Simulation summary

Formula  Symmetry  System  Method  Remark  Electron affinity [eV]  experiment
tetragonal PtS  -  (1 0 1) surface, 9.0 Å thin film  DFT-PBEsol  -  5.14  -
InGaAlP<sub>3</sub> (indium gallium aluminum phosphide)  Imm2  (0 1 0) surface, 4.0 Å thin film  DFT-PBEsol  -  3.88  -
Ga<sub>2</sub>NP  R3m  (11-20) surface, 5.3 Å thin film  vdW-DF-cx  -  4.39  -
Cd<sub>2</sub>SbPO<sub>6</sub>  -  isolated sheet  DFT-r2SCAN  doubtful  5.75  -
Ge<sub>2</sub>SSe  P2<sub>1</sub>/m  isolated sheet, 2L  rVV10  -  3.69  -
ScInAlN<sub>3</sub> (scandium indium aluminum nitride)  P3m1  (11-20) surface, 9.4 Å thin film  DFT-PBEsol  -  3.87  -
Al<sub>2</sub>AsSb  R3m  (11-20) surface, 12.6 Å thin film  DFT-PBE  -  4.27  -
HfSe2  -  sheet, under -0.8% of biaxial strain in its plane  DFT-PBE  -  4.97  -
wurtzite MgTe  P63mc  (11-20) surface, 9.2 Å film  DFT-PBE  -  3.24  -
Mo<sub>2</sub>SSe<sub>3</sub>  P2/m  isolated sheet, 2L  HSE06@PBE  -  3.87  -
BeSiP<sub>2</sub>  R3m  (11-20) surface, 10.8 Å thin film  r2SCAN+D3(BJ)  -  5.12  -
4H-SnS<sub>2</sub>  -  isolated sheet, 1 ML  HSE06@PBE  -  4.94  SnS2 (P-3m1): electron affinity 4.16 eV (single crystal, 300 K, slight surface contamination, possible band bending, XPS and IPES)
YTaO<sub>4</sub> (yttrium tantalum oxide)  P2<sub>1</sub>  (1 0 0) surface, 15.5 Å thin film  HSE06@PBE  -  3.10  -
zinc blende SnGe  -  (1 1 0) surface, H-terminated 8.8 Å slab  DFT-PBE  -  4.00  -
LiGaSe<sub>2</sub> (lithium gallium selenide)  -  (11-20) surface slab, approximately 8 Å thick, indexed in the ordered unit cell, with S on the outermost Se sites  DFT-PBE  -  4.35  -
In2GaAl2As5  Cm  (010) surface, 6.2 Å film  PW91  -  4.69  -
HfSnS<sub>4</sub> (hafnium tin sulfide)  C2/m  isolated sheet, 2L  PW91  -  6.29  -
orthorhombic LaGaO<sub>3</sub>  -  (1 0 0) surface, 5.5 Å thin film  DFT-PBEsol  -  2.58  -
C  -  P substitutional (PC) in a sheet, 1 out of 32  DFT-PBE  -  4.21  -
wolframite-type ScTaO<sub>4</sub>  -  (0 0 1) surface, 10.1 Å thin film  HSE03  -  3.00  -
CdHgSTe  R3m  (11-20) surface, 6.7 Å thin film  DFT-PBE  -  4.44  -
wurtzite CdS  -  (11-20) surface, 6.3 Å thin film  DFT (LDA)  -  4.12  CdS (P63mc): electron affinity 4.5 eV (n-type)
LiNbO<sub>3</sub> (lithium niobium oxide)  C2/c  (0 0 1) surface, 19.6 Å thin film  WC  -  3.12  LiNbO3 (R3c): electron affinity 1.5 eV
ZnTe  P63mc  (10-10) surface, 11.1 Å film  HSE06@PBE  -  3.40  ZnTe (F-43m): electron affinity 3.5 eV (approximate value)